DFT results

- amorphous TiO2 with 4.1 OH per nm², MoCl5 adsorbed on a full inhibitor layer of trimethoxy(propyl)silane (bound by Si(nPr)(OMe)3 + H* → SiC5H13O2* + CH4O; 2.0 per nm²), less one molecule per cell,, 1.46 nm² cell: transition-state theory on HSE06-D3(BJ)//r2SCAN+rVV10 (remark: not checked against measurements; one patch of a glass that a learned potential made; with estimated vibrations) Arrhenius E$_{des}$ for intact molecular desorption at 400 °C 1.58 eV, log10(k$_{des}$/s⁻¹) for molecular desorption at 250 °C 2.5, log10(k$_{des}$/s⁻¹) for molecular desorption at 400 °C 5.9, log10(k$_{des}$/s⁻¹) for molecular desorption at 550 °C 8.1
- Si dangling bond back-bonded to one Ge, one O and one Si near the interface of HfO$_{2}$/SiO$_{2}$ on Si$_{0.75}$Ge$_{0.25}$(001) pseudomorphically strained to Si, 0.6 Å into the Si0.75Ge0.25 from interface 1, the upper (001) face of Si0.75Ge0.25 against SiO2, total charge +1, reaction: Si-H + H on an anion → bare Si + H2: r2SCAN + harmonic transition-state theory (remark: one path at one site in one model; only H's modes are counted, with one too many at the saddle; no tunnelling; the same calculation in HSE06 missed its lab check) reverse-rate isotope ratio, H over D, at T = 125 °C 1.1, reverse-rate isotope ratio, H over D, at T = 400 °C 1.2
- amorphous InGaZnO4 of low density (4.75 g/cm³), O atom (bonded to 1 In and 2 Zn; 2.81 Å from the defect) at an O vacancy holding one H (charge -1; as H on metal; the missing O was bonded to 2 Ga and 1 Zn; nearest metals Zn at 1.7 Å, Ga at 1.7 Å, Ga at 2.9 Å, Ga at 3.5 Å and In at 3.8 Å): r²SCAN (remark: not checked against measurements; a learned potential made the glass; metals trap two of the electrons, and in HSE06 such forms are almost never as stable as charge +1; without the cell's charged background, about 0.2 eV higher per unit of positive charge; with the core hole its sign may differ) O 1s binding energy shift in the initial-state approximation, relative to the O mean in the pristine film -0.34 eV, O 1s binding energy shift in the initial-state approximation, relative to the same atom without the defect -0.07 eV
- an interstitial O2 molecule in amorphous In-Ga-Zn oxide (In:Ga:Zn = 3:1:2), at a site beside a void where it rests at charge 0 as a triplet O2 molecule, with O bonded to In at 2.59 Å, and O bonded to no metal: HISS (remark: a learned potential made the glass; not checked against measurements, and a related check on crystals missed; one site in one model) (0/2−) transition level below the conduction band 0.67 eV, (0/−) acceptor level below the conduction band 0.92 eV, (−/2−) double acceptor level below the conduction band 0.43 eV
- In$_{2}$O$_{3}$ in the amorphous phase, O atom (bonded to 4 In at 2.16 to 2.34 Å), pristine, quenched model 3: LAK on r2SCAN geometries (remark: such values missed their lab check; a learned potential made the glass) NQCC C_Q for ¹⁷O 2.15 MHz
- zinc-blende AlAs [F-43m], interstitial Na, with the pure elements as reservoirs: rev-vdW-DF2 with HSE06 band edges (remark: a lower state may be missing; not checked against measurements) formation energy with the Fermi level at midgap 0.90 eV, equilibrium charge state for a mid-gap Fermi level 1 e
- the gas-phase ion-pair formation e⁻ + SiF(OEt) → SiF⁻ + OEt⁺ (rearranged) + e⁻: PBE0-D3(BJ)//ωB97X-D3(BJ) (remark: not checked against measurements) thermochemical onset at 0 K 10.16 eV
- AlMe2Cl adsorbed on α-cristobalite SiO2(101) with 4.9 F per nm², not dissociated, surface concentration 0.61E14 cm-2: r2SCAN+rVV10 (remark: not checked against measurements) adsorption energy relative to ½ [AlMe2Cl]2 0.08 eV